First-principles data

α-cristobalite SiO₂(101) surface with 4.9 single silanol groups per nm², gain peak (mostly the bend of OH bonded to Hf and Si) in the infrared difference spectrum (after less before, reacting groups only, field normal to the surface, 20 cm-1 line width) of the step O-Hf(C5H5)(OH)2* + H2O → O-Hf(OH)3* + CpH (earlier: HfCp(NMe2)3 binds at O-H and loses NMe2 as HNMe2, then H2O replaces the grafted group's NMe2 with OH, releasing HNMe2 (twice)), 1.6 nm² cell; r2SCAN+rVV10 (remark: not checked against measurements; the product may have lower forms); integrated absorption intensity A gained per cell, as for one IR line of equal height: 250 km/mol